Relaxed structures from a DFT study of interstitial O near the interface of monoclinic HfO2(001) on amorphous SiO2

They can include metastable forms and reference structures, such as a clean host or a free molecule. Learned potentials proposed many of the starting structures, and made any amorphous part.

A periodic cell (Hf50O179Si39, charge -2), relaxed in r2SCAN:
268
Lattice="11.4649 0 0 0.1224 11.5557 0 0 0 26.6217" pbc="T T T"
O 10.561 1.81 0.083
O 0.561 4.067 0.051
O 2.917 8.611 0.128
O 7.962 8.821 0.104
O 3.5 11.289 0.098
O 1.177 6.722 0.177
O 6.162 4.147 0.274
O 2.811 2.271 0.486
O 9.689 5.289 0.522
O 0.622 9.31 0.511
O 7.48 0.181 0.696
O 5.464 6.937 0.832
Hf 5.689 11.359 0.783
Hf 3.546 6.756 1.038
Hf 10.031 9.015 0.972
Hf 0.829 2.223 1.231
Hf 7.775 4.492 1.208
Hf 9.162 0.806 1.389
Hf 4.769 3.167 1.399
Hf 0.165 5.582 1.59
Hf 2.493 10.074 1.605
O 8.353 2.699 1.74
O 3.624 4.842 1.743
Hf 6.852 7.955 1.678
O 1.261 0.309 1.77
O 5.835 9.639 1.873
O 10.664 7.355 1.981
O 5.531 1.425 2.367
O 7.806 6.144 2.43
O 10.172 10.688 2.352
O 0.953 3.77 2.538
O 3.358 8.338 2.62
O 10.867 1.75 2.723
O 8.647 8.675 2.701
O 6.33 4.001 2.796
O 1.747 6.273 2.783
O 3.946 10.944 2.785
O 3.593 2.826 3.248
O 10.39 5.139 3.234
O 8.31 0.659 3.293
O 1.284 9.729 3.264
O 6.014 7.559 3.546
Hf 0.259 0.007 3.647
Hf 7.179 2.292 3.703
Hf 2.656 4.589 3.706
Hf 9.508 6.982 3.715
Hf 4.985 9.289 3.911
Hf 8.724 10.344 4.039
Hf 4.031 1.001 4.061
Hf 1.803 7.927 4.144
Hf 10.883 3.36 4.156
Hf 6.363 5.639 4.188
O 6.706 10.363 4.217
O 1.968 0.773 4.413
O 4.345 5.413 4.438
O 8.882 3.103 4.471
O 11.238 7.564 4.559
O 5.898 1.343 5.047
O 10.595 10.583 4.994
O 1.339 3.625 5.098
O 8.259 5.963 5.072
O 3.622 8.208 5.183
O 11.177 1.493 5.325
O 6.632 3.757 5.361
O 2.088 6.055 5.401
O 8.953 8.469 5.362
O 4.361 10.771 5.375
O 3.609 2.026 5.918
O 1.382 8.977 5.918
O 8.333 11.319 5.883
O 10.521 4.393 5.951
O 6.035 8.832 5.977
O 6.007 6.335 6.12
Hf 1.619 1.717 6.293
Hf 8.487 4.14 6.341
Hf 6.385 10.841 6.301
Hf 3.971 6.349 6.386
Hf 10.867 8.622 6.351
Hf 9.922 0.453 6.681
Hf 5.338 2.717 6.705
Hf 7.515 7.631 6.734
Hf 0.799 5.061 6.774
Hf 3.154 9.639 6.752
O 8.963 2.285 7.117
O 4.31 4.482 7.113
O 2.154 11.434 7.062
O 11.355 6.845 7.219
O 10.901 10.322 7.542
O 6.198 1.028 7.663
O 1.661 3.341 7.715
O 8.542 5.701 7.746
O 3.997 7.929 7.818
O 7.342 9.603 7.802
O 0.103 1.297 7.939
O 6.991 3.65 7.965
O 2.444 5.909 8.042
O 4.797 10.464 7.975
O 9.43 8.168 8.055
O 8.848 0.138 8.52
O 1.978 9.278 8.493
O 4.284 2.423 8.557
O 11.146 4.691 8.6
O 6.606 7.097 8.61
Hf 7.883 1.889 8.874
Hf 1.016 11.064 8.857
Hf 3.315 4.195 8.96
Hf 10.214 6.502 9.042
Hf 5.679 8.862 9.029
Hf 4.687 0.585 9.285
Hf 7.105 5.245 9.329
Hf 9.059 9.825 9.278
Hf 0.142 2.887 9.351
Hf 2.475 7.55 9.437
O 2.682 0.2 9.695
O 5.095 4.95 9.83
O 9.618 2.433 9.877
O 0.513 7.103 9.909
O 11.072 10.108 10.099
O 6.568 0.844 10.239
O 7.34 9.165 10.195
O 2 3.158 10.302
O 8.924 5.317 10.315
O 4.388 7.761 10.434
O 0.432 0.96 10.514
O 7.284 3.312 10.501
O 2.815 5.584 10.623
O 5.131 10.264 10.583
O 9.66 7.782 10.823
O 4.287 1.611 11.08
O 2.042 8.901 11.087
O 8.848 10.978 11.113
O 11.234 3.881 11.249
Hf 2.274 1.2 11.509
Hf 9.178 3.656 11.544
Hf 4.713 5.943 11.596
O 6.704 6.234 11.57
Hf 11.517 8.241 11.683
Hf 10.665 11.519 11.727
Hf 6.112 2.189 11.756
Hf 7.046 10.379 11.802
Hf 3.765 9.504 11.899
Hf 1.533 4.593 12.006
O 3.012 11.192 12.435
O 4.987 3.857 12.452
O 1.437 6.88 12.521
Hf 8.397 7.082 12.477
O 10.973 9.859 12.658
O 9.604 1.646 12.773
O 2.512 2.895 12.847
O 7.715 8.873 12.796
O 7.158 0.689 12.916
O 7.594 3.099 13.019
O 9.366 4.988 13.047
O 3.942 7.791 13.039
O 0.612 0.637 13.104
O 3.286 5.426 13.245
O 5.406 10.48 13.174
O 10.49 7.128 13.298
Si 3.98 3.114 13.513
O 4.747 1.609 13.625
Si 8.226 1.73 13.624
Si 2.675 6.9 13.562
O 0.479 4.803 13.664
Si 10.585 5.598 13.951
O 1.53 9.787 14.241
Si 4.968 0.069 14.268
Si 0.732 11.248 14.401
O 8.07 6.812 14.474
O 3.905 3.58 15.022
O 10.695 10.975 15.02
O 2.222 7.368 15.057
O 3.859 11.086 15.124
O 8.171 1.705 15.257
O 6.083 0.262 15.42
Si 1.538 8.767 15.513
O 10.383 5.331 15.556
O 1.397 0.37 15.687
O 8.884 9.081 15.656
Si 8.204 7.602 15.842
O 11.461 8.612 15.955
Si 10.295 9.753 16.011
Si 6.871 1.404 16.221
Si 2.786 11.116 16.302
O 5.982 2.757 16.449
Si 4.587 3.598 16.466
O 6.742 7.777 16.496
O 2.371 9.574 16.666
O 4.771 5.163 16.815
Si 10.256 5.809 17.087
O 9.035 6.86 17.058
O 3.489 2.952 17.456
O 10.257 10.346 17.506
O 3.268 0.298 17.6
O 0.168 6.522 17.566
O 7.218 0.798 17.686
O 4.539 7.729 17.706
Si 6.056 8.33 17.824
O 6.316 9.916 17.852
Si 4.2 6.156 17.961
O 10.028 4.65 18.249
O 2.626 5.964 18.158
Si 3.028 1.708 18.359
O 1.463 1.799 18.727
Si 7.035 11.1 18.692
Si 1.202 6.358 18.783
Si 10.068 10.598 19.072
O 4.98 5.688 19.297
O 6.614 7.76 19.253
O 8.466 10.696 19.363
O 10.735 0.394 19.462
O 1.33 7.731 19.607
O 3.969 1.754 19.659
Si 10.709 4.389 19.727
O 0.656 5.186 19.756
O 5.948 11.414 19.846
Si 0.368 1.494 19.883
O 10.753 9.401 19.934
O 10.988 2.845 20.077
Si 6.132 6.473 20.104
O 7.388 5.505 20.348
O 1.827 10.145 20.439
Si 0.742 8.929 20.492
Si 4.82 0.82 20.659
O 9.796 4.911 20.958
O 1.188 1.011 21.216
O 3.689 0.015 21.532
O 5.834 1.756 21.484
O 5.463 6.85 21.538
Si 8.327 5.049 21.583
Si 2.209 11.247 21.583
O 5.221 4.219 22
O 0.601 8.47 22.043
O 7.749 3.618 22.147
Si 6.247 3.021 22.382
Si 5.038 5.713 22.615
O 8.301 6.214 22.727
O 1.746 10.604 23.014
O 3.554 5.856 23.159
Si 0.782 9.322 23.413
O 6.083 2.467 23.898
O 6.024 5.81 23.892
O 10.793 9.79 23.91
Si 7.4 6.611 24.039
O 10.169 0.679 24.304
O 7.099 8.169 24.278
O 11.301 2.948 24.405
O 1.722 4.69 24.366
O 8.3 10.395 24.479
O 3.582 1.39 24.587
Si 3.233 5.168 24.611
O 1.388 8.419 24.602
O 10.706 5.457 24.741
Si 9.832 10.745 24.781
Si 4.84 2.406 24.923
O 4.151 3.86 24.908
Si 0.351 4.336 25.07
Si 11.154 1.567 25.191
O 8.16 6.02 25.344
Si 7.285 9.426 25.317
O 1.179 0.992 25.619
O 5.965 10.219 25.734
O 3.479 6.19 25.771
Si 9.722 6.207 25.782
Si 2.801 1.046 25.976
O 10.166 7.722 25.967
Si 1.418 8.215 26.211
O 5.258 1.806 26.382
O 10.007 10.747 26.387

A periodic cell (Hf50O179Si39, charge -2), relaxed in r2SCAN:
268
Lattice="11.4649 0 0 0.1224 11.5557 0 0 0 26.6217" pbc="T T T"
O 10.531 1.809 0.091
O 0.544 4.064 0.051
O 2.896 8.615 0.111
O 7.946 8.819 0.119
O 3.481 11.294 0.085
O 1.166 6.717 0.171
O 6.166 4.149 0.276
O 2.789 2.272 0.485
O 9.672 5.287 0.524
O 0.605 9.305 0.507
O 7.472 0.221 0.636
Hf 5.691 11.389 0.744
O 5.441 6.975 0.852
Hf 3.522 6.756 1.025
Hf 10.013 9.014 0.981
Hf 0.805 2.218 1.229
Hf 7.772 4.481 1.223
Hf 9.143 0.787 1.405
Hf 4.757 3.172 1.392
Hf 0.155 5.574 1.588
Hf 2.453 10.081 1.576
O 3.612 4.842 1.724
Hf 6.842 7.967 1.711
O 1.233 0.304 1.762
O 8.34 2.684 1.769
O 5.886 9.708 1.905
O 10.653 7.346 1.976
O 5.512 1.421 2.355
O 7.777 6.146 2.44
O 10.157 10.684 2.362
O 0.941 3.761 2.536
O 3.343 8.351 2.593
O 10.845 1.738 2.728
O 8.647 8.666 2.715
O 6.311 3.995 2.793
O 1.744 6.272 2.771
O 3.913 10.956 2.773
O 3.589 2.833 3.239
O 10.376 5.124 3.229
O 8.207 0.582 3.291
O 1.281 9.728 3.26
O 5.986 7.597 3.571
Hf 0.251 -0.001 3.656
Hf 7.162 2.285 3.704
Hf 2.644 4.591 3.701
Hf 9.527 6.978 3.714
Hf 4.91 9.359 3.822
Hf 4.02 1.021 4.069
Hf 1.818 7.926 4.148
Hf 8.698 10.31 4.098
Hf 10.888 3.349 4.162
Hf 6.331 5.648 4.165
O 1.968 0.775 4.405
O 4.329 5.413 4.419
O 6.705 10.123 4.434
O 8.883 3.058 4.47
O 11.26 7.56 4.539
O 5.897 1.327 5.036
O 10.588 10.556 4.992
O 1.339 3.639 5.093
O 8.253 5.936 5.078
O 3.693 8.231 5.175
O 11.186 1.484 5.324
O 6.63 3.757 5.351
O 2.087 6.079 5.399
O 8.975 8.399 5.358
O 4.404 10.733 5.364
O 3.613 2.036 5.909
O 1.398 8.96 5.9
O 10.522 4.382 5.95
O 8.354 11.269 5.96
O 5.989 6.354 6.074
Hf 1.62 1.73 6.303
Hf 8.495 4.067 6.336
Hf 10.878 8.647 6.341
Hf 3.956 6.364 6.395
Hf 6.399 10.868 6.443
Hf 9.958 0.447 6.722
Hf 5.334 2.739 6.714
Hf 7.676 7.33 6.72
O 6.331 8.828 6.714
Hf 0.791 5.085 6.791
Hf 3.153 9.659 6.766
O 2.141 11.441 7.034
O 8.966 2.258 7.098
O 4.332 4.509 7.12
O 11.314 6.875 7.221
O 10.963 10.309 7.53
O 6.213 1.095 7.656
O 1.668 3.373 7.706
O 8.598 5.648 7.732
O 3.996 7.932 7.805
O 0.146 1.33 7.933
O 7.019 3.651 7.97
O 2.445 5.922 8.03
O 9.314 8.21 8.041
O 4.705 10.527 7.955
O 7.257 10.276 8.332
O 1.985 9.295 8.488
O 9.085 0.241 8.613
O 4.28 2.433 8.553
O 11.173 4.737 8.617
O 6.692 7.041 8.617
Hf 7.923 1.881 8.902
Hf 5.818 8.877 8.909
Hf 1.029 11.08 8.87
Hf 3.33 4.208 8.969
Hf 10.229 6.549 9.072
Hf 4.724 0.579 9.296
Hf 9.001 9.858 9.345
Hf 0.162 2.917 9.362
Hf 7.122 5.216 9.375
Hf 2.519 7.573 9.433
O 2.693 0.222 9.69
O 5.112 4.949 9.844
O 9.639 2.52 9.867
O 0.534 7.134 9.893
O 11.1 10.134 10.118
O 6.596 0.906 10.238
O 2.021 3.179 10.3
O 8.953 5.354 10.329
O 7.367 8.955 10.329
O 4.415 7.773 10.417
O 0.438 0.997 10.514
O 7.317 3.335 10.529
O 5.193 10.281 10.546
O 2.826 5.606 10.615
O 9.708 7.813 10.822
O 4.303 1.62 11.083
O 2.07 8.921 11.066
O 8.83 10.971 11.134
O 11.26 3.901 11.265
Hf 2.291 1.211 11.505
Hf 9.199 3.682 11.571
Hf 4.727 5.985 11.594
O 6.72 6.227 11.602
Hf 0.087 8.281 11.676
Hf 10.675 11.535 11.72
Hf 6.124 2.204 11.769
Hf 3.809 9.516 11.848
Hf 7.049 10.327 11.82
Hf 1.555 4.618 12.014
O 3.021 11.189 12.408
O 4.997 3.868 12.462
O 1.458 6.912 12.516
Hf 8.406 7.131 12.472
O 10.982 9.886 12.664
O 9.604 1.653 12.763
O 2.52 2.911 12.846
O 7.157 0.688 12.916
O 7.765 8.913 12.907
O 7.609 3.106 13.039
O 3.962 7.82 13.022
O 0.617 0.648 13.099
O 9.384 5.021 13.053
O 3.306 5.457 13.244
O 5.404 10.476 13.168
O 10.504 7.164 13.295
Si 3.989 3.121 13.513
O 4.755 1.615 13.623
Si 8.228 1.724 13.625
Si 2.696 6.932 13.555
O 0.499 4.845 13.666
Si 10.602 5.638 13.952
O 1.53 9.799 14.239
Si 4.971 0.072 14.259
Si 0.724 11.254 14.394
O 8.087 6.809 14.471
O 3.896 3.575 15.026
O 10.689 10.979 15.016
O 2.242 7.39 15.053
O 3.847 11.114 15.105
O 8.174 1.692 15.259
O 6.081 0.253 15.418
Si 1.547 8.781 15.511
O 10.406 5.36 15.557
O 1.385 0.379 15.685
O 8.89 9.077 15.682
Si 8.204 7.599 15.84
O 11.471 8.623 15.961
Si 10.3 9.759 16.013
Si 6.869 1.396 16.217
Si 2.783 11.133 16.29
O 5.979 2.751 16.443
Si 4.587 3.598 16.465
O 6.735 7.776 16.482
O 2.38 9.589 16.662
O 4.773 5.165 16.809
Si 10.255 5.818 17.091
O 9.016 6.847 17.066
O 3.493 2.966 17.47
O 10.267 10.368 17.503
O 3.271 0.312 17.587
O 0.15 6.547 17.59
O 7.211 0.795 17.686
O 4.533 7.728 17.7
Si 6.052 8.325 17.813
O 6.314 9.911 17.849
Si 4.192 6.155 17.951
O 2.616 5.965 18.146
O 10.037 4.646 18.244
Si 3.028 1.714 18.358
O 1.463 1.8 18.731
Si 7.034 11.094 18.688
Si 1.201 6.364 18.788
Si 10.069 10.602 19.068
O 6.609 7.752 19.242
O 4.966 5.686 19.292
O 8.466 10.693 19.359
O 10.733 0.395 19.479
O 1.347 7.731 19.621
O 3.966 1.746 19.661
Si 10.71 4.391 19.724
O 0.657 5.189 19.761
O 5.947 11.403 19.846
Si 0.369 1.496 19.888
O 10.756 9.397 19.92
O 10.991 2.849 20.084
Si 6.123 6.468 20.093
O 7.376 5.497 20.341
O 1.825 10.149 20.442
Si 0.741 8.932 20.488
Si 4.819 0.811 20.656
O 9.789 4.912 20.951
O 1.192 1.016 21.222
O 3.69 0.011 21.538
O 5.836 1.748 21.478
O 5.457 6.846 21.531
Si 8.319 5.047 21.574
Si 2.209 11.25 21.586
O 5.209 4.213 21.989
O 0.584 8.48 22.04
O 7.74 3.618 22.145
Si 6.239 3.018 22.371
Si 5.027 5.708 22.602
O 8.29 6.212 22.719
O 1.74 10.606 23.017
O 3.542 5.85 23.147
Si 0.768 9.328 23.409
O 6.063 2.467 23.889
O 6.011 5.801 23.882
O 10.784 9.802 23.916
Si 7.388 6.6 24.032
O 10.137 0.683 24.313
O 7.087 8.157 24.284
O 11.276 2.952 24.409
O 1.71 4.689 24.369
O 8.286 10.381 24.488
O 3.555 1.401 24.58
Si 3.222 5.173 24.601
O 1.365 8.412 24.593
O 10.697 5.463 24.745
Si 9.815 10.744 24.789
Si 4.819 2.413 24.908
O 4.139 3.868 24.911
Si 0.337 4.337 25.07
Si 11.123 1.573 25.196
O 8.149 6.011 25.336
Si 7.273 9.41 25.323
O 1.152 0.999 25.622
O 5.948 10.201 25.734
O 3.475 6.201 25.757
Si 9.704 6.206 25.783
Si 2.777 1.054 25.969
O 10.147 7.722 25.973
Si 1.398 8.21 26.199
O 5.24 1.814 26.369
O 9.993 10.743 26.396

A periodic cell (Hf50O179Si39, charge -1, net moment 1 μB), relaxed in r2SCAN:
268
Lattice="11.4649 0 0 0.1224 11.5557 0 0 0 26.6217" pbc="T T T"
O 0.552 4.073 0.04
O 10.526 1.822 0.087
O 2.907 8.628 0.095
O 7.961 8.843 0.097
O 3.476 11.307 0.09
O 1.175 6.729 0.192
O 6.157 4.158 0.293
O 2.801 2.289 0.495
O 9.673 5.287 0.517
O 0.61 9.31 0.502
O 7.464 0.209 0.667
O 5.491 7.003 0.67
Hf 5.679 11.373 0.742
Hf 3.594 6.779 0.963
Hf 10.018 9.012 0.963
Hf 0.807 2.231 1.218
Hf 7.775 4.489 1.219
Hf 9.143 0.797 1.388
Hf 4.748 3.178 1.399
Hf 0.156 5.583 1.582
Hf 6.84 7.958 1.644
Hf 2.455 10.084 1.572
O 1.234 0.315 1.766
O 8.334 2.689 1.772
O 3.649 4.897 1.759
O 5.834 9.66 1.863
O 10.649 7.357 1.988
O 5.509 1.432 2.37
O 7.782 6.156 2.426
O 10.16 10.685 2.37
O 0.936 3.769 2.533
O 3.312 8.339 2.58
O 10.845 1.749 2.727
O 8.624 8.671 2.713
O 6.321 4.008 2.813
O 1.694 6.261 2.82
O 3.908 10.948 2.776
O 3.567 2.836 3.231
O 10.354 5.126 3.222
O 8.245 0.61 3.288
O 1.267 9.736 3.261
O 5.865 7.495 3.416
Hf 0.258 0.017 3.645
Hf 7.167 2.292 3.7
Hf 2.64 4.603 3.704
Hf 9.501 6.972 3.709
Hf 4.899 9.275 3.823
Hf 4.013 1.015 4.045
Hf 8.765 10.324 4.048
Hf 10.872 3.36 4.15
Hf 1.773 7.927 4.129
Hf 6.332 5.657 4.178
O 6.689 10.321 4.225
O 1.959 0.786 4.412
O 8.868 3.077 4.489
O 4.33 5.373 4.489
O 11.226 7.557 4.567
O 5.891 1.331 5.048
O 10.595 10.584 5.011
O 1.321 3.63 5.096
O 8.224 5.968 5.07
O 3.602 8.218 5.162
O 11.165 1.492 5.332
O 6.616 3.775 5.381
O 2.069 6.063 5.417
O 8.972 8.453 5.376
O 4.352 10.768 5.356
O 6.133 8.865 5.592
O 3.603 2.045 5.909
O 10.505 4.406 5.944
O 1.366 8.986 5.914
O 8.313 11.309 5.881
O 5.973 6.465 6.107
Hf 1.607 1.732 6.291
Hf 8.479 4.12 6.342
Hf 6.343 10.883 6.295
Hf 3.936 6.348 6.395
Hf 10.87 8.617 6.363
Hf 9.906 0.447 6.689
Hf 5.325 2.731 6.711
Hf 3.128 9.652 6.737
Hf 0.782 5.061 6.778
Hf 7.597 7.551 6.767
O 8.963 2.274 7.128
O 4.34 4.506 7.144
O 2.143 11.444 7.057
O 11.352 6.851 7.236
O 7.195 9.458 7.636
O 10.875 10.313 7.58
O 6.195 1.033 7.661
O 1.657 3.351 7.714
O 8.528 5.733 7.715
O 4.033 7.961 7.778
O 0.096 1.295 7.947
O 4.806 10.468 7.946
O 7.009 3.651 7.981
O 2.451 5.922 8.051
O 9.419 8.172 8.068
O 8.797 0.103 8.507
O 1.984 9.281 8.493
O 4.279 2.425 8.554
O 11.133 4.689 8.6
O 6.608 7.077 8.639
Hf 7.885 1.89 8.893
Hf 1.038 11.082 8.866
Hf 3.32 4.203 8.977
Hf 5.684 8.856 9.038
Hf 10.224 6.505 9.064
Hf 4.692 0.589 9.287
Hf 9.185 9.839 9.316
Hf 0.144 2.89 9.361
Hf 7.094 5.242 9.364
Hf 2.479 7.559 9.451
O 2.691 0.211 9.684
O 9.622 2.417 9.882
O 5.096 4.926 9.857
O 0.522 7.097 9.925
O 7.379 9.272 10.099
O 11.115 10.116 10.127
O 6.572 0.841 10.25
O 2.004 3.164 10.302
O 8.936 5.316 10.309
O 4.394 7.754 10.427
O 0.445 0.965 10.527
O 7.294 3.305 10.516
O 2.823 5.59 10.64
O 5.132 10.259 10.573
O 9.673 7.807 10.815
O 4.295 1.619 11.073
O 2.06 8.885 11.099
O 8.895 10.996 11.131
O 11.238 3.879 11.25
Hf 2.289 1.206 11.518
Hf 9.186 3.647 11.558
Hf 4.712 5.935 11.623
O 6.712 6.215 11.551
Hf 11.534 8.235 11.713
Hf 6.116 2.193 11.776
Hf 7.06 10.415 11.765
Hf 10.699 11.538 11.778
Hf 3.791 9.492 11.912
Hf 1.536 4.593 12.023
O 3.014 11.178 12.41
O 4.995 3.861 12.476
O 1.449 6.876 12.55
Hf 8.4 7.075 12.474
O 7.68 8.86 12.714
O 10.991 9.855 12.672
O 9.619 1.661 12.793
O 2.521 2.896 12.845
O 7.178 0.694 12.916
O 7.601 3.1 13.031
O 9.366 4.986 13.047
O 3.966 7.759 13.032
O 0.644 0.653 13.13
O 5.42 10.494 13.155
O 3.285 5.411 13.271
O 10.491 7.119 13.288
Si 3.981 3.114 13.532
O 4.758 1.609 13.616
Si 8.237 1.736 13.644
Si 2.69 6.893 13.587
O 0.473 4.794 13.666
Si 10.582 5.593 13.958
Si 4.989 0.07 14.269
O 1.555 9.808 14.259
Si 0.767 11.271 14.436
O 8.071 6.834 14.456
O 3.877 3.54 15.048
O 10.724 10.998 15.03
O 2.249 7.389 15.072
O 3.874 11.087 15.114
O 8.18 1.71 15.272
O 6.101 0.267 15.417
Si 1.565 8.787 15.534
O 10.376 5.334 15.557
O 8.912 9.09 15.613
O 1.433 0.392 15.714
Si 8.216 7.623 15.83
O 11.486 8.636 15.969
Si 10.31 9.768 16.011
Si 6.875 1.409 16.235
Si 2.826 11.132 16.319
O 5.984 2.764 16.443
Si 4.588 3.603 16.48
O 6.754 7.807 16.475
O 2.401 9.593 16.683
O 4.768 5.178 16.781
O 9.044 6.881 17.043
Si 10.258 5.82 17.09
O 3.511 2.981 17.505
O 10.229 10.356 17.503
O 3.329 0.325 17.597
O 0.175 6.526 17.557
O 7.208 0.806 17.701
O 4.553 7.734 17.694
Si 6.069 8.334 17.817
Si 4.208 6.162 17.944
O 6.322 9.921 17.857
O 2.634 5.977 18.15
O 10.024 4.666 18.251
Si 3.05 1.718 18.381
O 1.479 1.776 18.726
Si 7.032 11.104 18.707
Si 1.209 6.363 18.777
Si 10.062 10.604 19.073
O 6.635 7.745 19.234
O 4.999 5.674 19.267
O 8.463 10.707 19.377
O 10.739 0.393 19.461
O 1.332 7.734 19.605
O 3.971 1.755 19.694
Si 10.715 4.393 19.724
O 0.663 5.189 19.747
Si 0.375 1.491 19.881
O 10.751 9.399 19.919
O 5.94 11.404 19.858
O 11 2.847 20.06
Si 6.146 6.459 20.082
O 7.397 5.489 20.339
O 1.823 10.145 20.445
Si 0.736 8.93 20.486
Si 4.82 0.809 20.682
O 9.807 4.906 20.962
O 1.187 1.012 21.221
O 5.844 1.732 21.509
O 5.465 6.837 21.512
O 3.685 0.006 21.553
Si 8.334 5.04 21.578
Si 2.204 11.246 21.59
O 5.233 4.206 21.994
O 0.578 8.474 22.037
O 7.759 3.61 22.151
Si 6.258 3.012 22.384
Si 5.037 5.705 22.59
O 8.294 6.208 22.721
O 1.729 10.603 23.021
O 3.543 5.833 23.12
Si 0.764 9.319 23.407
O 6.087 2.476 23.909
O 6.004 5.825 23.881
O 10.782 9.787 23.928
Si 7.389 6.611 24.025
O 10.158 0.68 24.306
O 1.71 4.659 24.341
O 7.103 8.174 24.268
O 11.252 2.964 24.402
O 8.29 10.41 24.481
O 3.567 1.408 24.585
Si 3.217 5.157 24.569
O 1.363 8.4 24.591
O 10.709 5.479 24.739
Si 9.822 10.75 24.786
Si 4.835 2.417 24.916
O 4.15 3.872 24.914
Si 0.337 4.341 25.057
Si 11.123 1.586 25.191
O 8.148 6.024 25.335
Si 7.279 9.429 25.302
O 1.158 1.039 25.639
O 3.436 6.194 25.726
O 5.953 10.219 25.721
Si 9.705 6.206 25.776
Si 2.787 1.073 25.973
O 10.155 7.719 25.981
Si 1.405 8.211 26.196
O 5.242 1.818 26.382
O 9.995 10.756 26.398
